Computed values

compound, space group, case, theory, remark, surface formation energy [J m⁻²]
PdNiSn, P21/m, "(001) surface, 12.4 Å film", GGA-PBEsol, -, 0.96
SrRh2As2, I4/mmm, "(100) surface, 4.0 Å film", GGA-PBEsol, -, 1.13
SrCaSb, "I4/mmm, #139", "(100) face, film 12.1 angstroms in thickness", GGA-PBEsol, -, 0.72
PtAl4Si, R-3m, "(10-10) surface, 4.9 Å film", GGA-PBEsol, -, 1.33
NbNiSn, "F-43m, #216", "(110) face, film 6.3 angstroms in thickness", HSE, doubtful: it includes the strain energy of another functional's geometry, 1.64
beta-lead dioxide, "P4_2/mnm, #136", "(110) face, film 7.1 angstroms in thickness", HSE, doubtful: it includes the strain energy of another functional's geometry, 0.68
PtGe2 (platinum digermanide), "Pnnm, #58", "(110) face, film 16.9 angstroms in thickness", GGA-PBEsol, -, 1.02
PdNi3, "C2/m, #12", "(010) face, film 3.9 angstroms in thickness", PET-OMat-S (machine-learned potential), -, 2.01
CdAlAsSe, R3m, "(11-20) surface, 6.2 Å film", LAK, doubtful: it includes the strain energy of another functional's geometry, 0.59
MnCoPtGa, "F-43m, #216", "(110) face, film 8.4 angstroms in thickness", rev-vdW-DF2, doubtful: it includes the strain energy of another functional's geometry, 1.90
NiAgCu2, "R3m, #160", "(11-20) face, film 3.9 angstroms in thickness", GGA-PBEsol, -, 1.70
AuZnGe, "F-43m, #216", "(110) face, film 8.6 angstroms in thickness", optB88-vdW, doubtful: it includes the strain energy of another functional's geometry, 1.04
Zr2Ti2C3, "C2/m, #12", "(001) face, film 5.3 angstroms in thickness", HSE, doubtful: it includes the strain energy of another functional's geometry, 2.25
VW, "Cmmm, #65", "(100) face, film 10.7 angstroms in thickness", SevenNet-0 (machine-learned potential), -, 4.34
Ti7Cr6, "R-3m, #166", "(10-11) face, film 12.3 angstroms in thickness", PET-OMat-S (machine-learned potential), -, 2.17
TaSi, "P2_13, #198", "(001) face, film 7.5 angstroms in thickness", LDA (VWN), doubtful: it includes the strain energy of another functional's geometry, 2.50
CaNiGa4, "Pmma, #51", "(001) face, film 6.8 angstroms in thickness", r²SCAN, -, 0.80
AgTl3Te2, "P2_1/c, #14", "(100) face, film 9.9 angstroms in thickness", r²SCAN, doubtful: it includes the strain energy of another functional's geometry, 0.28
In2Se (indium(I) selenide), "Cmcm, #63", "(001) face, film 9.0 angstroms in thickness", r²SCAN, -, 0.30
LiBeAs, P63mc, "(11-20) surface, 3.8 Å film", MACE-MPA-0 (machine-learned potential), -, 0.74
Sc3Zr, "P4/mmm, #123", "(110) face, film 6.8 angstroms in thickness", vdW-DF2, doubtful: it includes the strain energy of another functional's geometry, 1.15
W2Mo8Cr, C2/m, "(100) surface, 15.3 Å film", HSE, doubtful: it includes the strain energy of another functional's geometry, 3.89
TlGeSbBr6, "P312, #149", "(11-20) face, film 3.6 angstroms in thickness", HSE, -, 0.09
Nb2WCN2, P-6m2, "(11-20) surface, 4.4 Å film", HSE, doubtful: it includes the strain energy of another functional's geometry, 3.19